First-principles data

DFT (PBEsol) predicts that Ge3SiO8 (space group Cmmm) (+1% biaxial strain in the (001) plane) has a lowest optical phonon at the zone centre (negative if imaginary) of 169.7 cm⁻¹, a mean electronic relative permittivity of 4.160 and a long-wavelength refractive index (mean over directions) of 2.040. PET-OMat-S+D3(BJ) (machine-learned potential) gives ordered CdSe₀.₅Te₀.₅ (space group R3m) (under biaxial strain of -2.4% in the (0001) plane) a lowest optical phonon at the zone centre (negative if imaginary) of 23.41 cm⁻¹. MACE-MPA-0 (machine-learned potential) predicts that Hf₂LaNaTe₆ (space group Amm2) has a lowest optical phonon at the zone centre (negative if imaginary) of -67.53 cm⁻¹. MACE-MPA-0 (machine-learned potential) predicts that AlBiFe₂O₆ (space group R3) has a lowest optical phonon at the zone centre (negative if imaginary) of 105.1 cm⁻¹.